First-principles data

Within SCAN+rVV10, Li$_{2}$H$_{8}$AsPC$_{2}$O$_{6}$ (#4) (remark: doubtful: it includes the strain energy of another functional's geometry) is found to have a ΔH$_{mix}$ relative to LiH$_{4}$PCO$_{3}$ (P21/c) and LiH$_{4}$AsCO$_{3}$ (P21/c) of 0.871 meV atom⁻¹.
BaCrO$_{4}$ (#62) was studied in hybrid DFT (HSE06), where its computed smallest direct gap equals 4.580 eV. Experiment gives it a band gap of 2.63 eV.